Computed values

PBE+U run on Eu2NdPt9 [R-3m] finished: a-axis length = 5.464 Å, lattice parameter c = 26.96 Å
DFT (PBE) run on monoclinic Li2H2SbCl [#6], at 7.5 GPa (remark: doubtful) finished: minimum first-shell distance around Sb = 1.739 Å, longest Sb bond length in the first coordination shell = 1.739 Å